Simulation summary

Q: What does LDA give for the neutral point defect Va(V) in VSnO₄ (Cmmm, orthorhombic) (24-atom supercell)?
A: The electron spin polarization in an energy window around EF is -57.71 %, the total spin moment ms of the cell is 1 μB and the largest local spin magnetic moment μ_spin is 0.451 μB.